According to harmonic transition-state theory on optB88-vdW//rev-vdW-DF2, the reaction Ru(cymene)(chd)* + O* → Ru(cyclo[C(CH(CH3)2)CHCHC(CH2)CHCH])(chd)* + OH* on Ru(0001) (chd: 1,3-cyclohexadiene, cymene: p-cymene) (remark: the same calculation in rev-vdW-DF2 missed its lab check on barriers) has a log10 of the forward rate constant in s⁻¹ (200 °C, per site at unit coverages) of -1.1, a log10 of the forward rate constant in s⁻¹ (300 °C, per site at unit coverages) of 1.4, a log10 of the forward rate constant in s⁻¹ (400 °C, per site at unit coverages) of 3.1 and a log10 of the backward rate constant in s⁻¹ (300 °C, per site at unit coverages) of -15.8.
According to PBE0-D3(BJ), gaseous GeH3(iBu) has a dipole moment of 0.88 D, a HOMO energy of -8.20 eV, a theoretical HOMO-LUMO gap of 8.00 eV, a zero-point energy of 380.7 kJ/mol, a standard entropy at 298 K of 371 J/(mol K) and a harmonic wavenumber of the strongest infrared band of 2134 cm-1.
At the r²SCAN+rVV10 level, the reaction Hf-O + NH3 → Hf-NH2 + H-O of one molecule with one Hf-O bond in a-HfO2 (at one 2.25 Å bond picked as typical, with the attacked Hf bonded to 6 O, and the leaving O to 3 Hf at angles of 106° and 140° to the bond, in the product) (remark: a learned potential made the glass; other bonds change too; the attacked bond doesn't fully break) shows a distance from the attacked Hf to the leaving O of 2.41 Å, a distance from the attacked Hf to the molecule's N of 2.29 Å, a distance from the molecule's N to the transferred H of 4.05 Å and a distance from the leaving O to the transferred H of 0.98 Å.
According to r²SCAN+rVV10, the etch step *Zn + *OH + HBr(g) → *Zn-Br + H2O(g) (HBr turning OH into H2O, with its Br going to Zn; once the site has reacted with 1 HBr) on amorphous InGaZnO4 at zero adsorbate coverage (1.16 nm² cell) (remark: one patch of a glass that a learned potential made) has a zero-point correction to the reaction energy (from the separated reactants to the separated products) of 0.05 eV.
At the transition-state theory on HSE06-D3(BJ)//r²SCAN+rVV10 level, the reaction NH2* + benzaldehyde → N=C7H6* + H2O on a-Si3N4 surface bearing 4.3 NH2 groups and 4.3 NH groups per nm² (1.16 nm² cell, gas at 10 Pa) (remark: r2SCAN+rVV10 missed its lab check on sticking probabilities; its edge-sharing tetrahedra may be unusually reactive; one patch of a glass that a learned potential made; the saddle may be that of another motion; the slab has a lower form; with estimated vibrations) shows a log10 of the rate constant of the reaction from the adsorbed state in s⁻¹ (250 °C) of -6.2.
According to optB88-vdW//rev-vdW-DF2, loss of one I atom from adsorbed WI2 to the surface, forming WI* and I*, on Si-terminated WSi2(112) in the tetragonal phase (remark: the same calculation in rev-vdW-DF2 missed its lab check) has an activation barrier from the adsorbed reactant of 0.23 eV.
According to CCSD(T)//ωB97X-D3(BJ), the gas-phase dissociative ionization e⁻ + AsH2Et → AsH2 + C2H5⁺ + 2 e⁻ (remark: not checked against measurements) has a thermochemical threshold energy at 0 K of 10.63 eV.
According to DFT (r2SCAN), Co migration by the vacancy mechanism in ZrN (Fm-3m) (on Zr's site, paired with a vacancy of Zr) (remark: not checked against measurements) has a solute-vacancy binding energy (positive if they attract) of 0.07 eV.
According to B2GP-PLYP-D3(BJ)//ωB97X-D3(BJ), the gas-phase dissociative electron attachment e⁻ + SiF3(SMe) → SiF2(SMe)⁻ + F (remark: not checked against measurements) has a thermochemical threshold energy at 0 K of 4.66 eV.
At the HSE06 on r²SCAN geometries level, an H atom (neighbours Zn at 1.71 Å (which has 3 O), In at 2.07 Å (5 O); nearest O at 2.64 and 2.65 Å) at an O vacancy holding one H (charge +1; as H on metal; the missing O was bonded to 2 In, 1 Ga and 1 Zn; nearest metals Zn at 2.0 Å, In at 2.1 Å, Ga at 2.3 Å, In at 2.5 Å and Zn at 3.2 Å) in amorphous oxide with a metal composition of In:Ga:Zn = 3:1:2 (remark: such values missed their lab check, which had only other elements; a learned potential made the glass) shows a quadrupole coupling C_Q of ²H of 0.033 MHz and a field-gradient asymmetry η of 0.67.
According to B2GP-PLYP-D3(BJ)//ωB97X-D3(BJ), gaseous PbOCl2 (name: dichlorooxolead) (remark: not checked against measurements; not a one-electron transition, so may not be a spectrum's first strong band) has an anion vertical detachment energy of 4.81 eV.
At the RPBE//r²SCAN+rVV10 level, the reaction O-H* + SiH(NMe2)3 → O-SiH(NMe2)2* + HNMe2 (first ligand exchange) on Si(100)-2×1 saturated with coadsorbed OH and H (one pair per dimer, all OH on one side of the row) (1.18 nm² cell) (remark: not checked against measurements) shows an adsorption energy before reaction (negative if bound) of 0.62 eV, a reaction energy (from the separated reactants to the separated products) of -0.62 eV, a reaction energy (from the separated reactants to the separated products, at the best site found) of -0.50 eV, a reaction energy (from the separated reactants to the adsorbed products, before desorption) of -0.51 eV and a desorption energy of the gaseous product of -0.11 eV.